Computed values

formula; space group; functional; remark; result
SrAgIBr5; P1; GGA-PBEsol; -; cell volume per atom 36.5 Å³/atom
rhombohedral BaCuZnGa; R3m, no. 160; HSE; -; theoretical VBM–CBM gap 0.00 eV
tetragonal Sr2Mn2OSe2F2; I4/mmm, no. 139; LDA; doubtful: it includes the strain energy of another functional's geometry; formation energy -2.17 eV atom⁻¹
orthorhombic Cr3Ru; Immm, no. 71; GGA-PBEsol; -; lowest optical-branch frequency at the BZ center (negative for an imaginary mode) 145.4 1/cm